First-principles data

* isolated Cu adatom on Cu(111) with in-surface Bi at a concentration of 1/4 ML: transition-state theory on r²SCAN+rVV10 (remark: not checked against measurements; the added element's arrangement is assumed; the prefactor is assumed, and may be tenfold off) per-path rate constant for adatom exchange with a surface atom at 25 °C 2.7 s⁻¹, per-path rate constant for adatom exchange with a surface atom at 100 °C 660 s⁻¹, per-path rate constant for adatom exchange with a surface atom at 250 °C 350000 s⁻¹, per-path rate constant for adatom exchange with a surface atom at 400 °C 1.2e+07 s⁻¹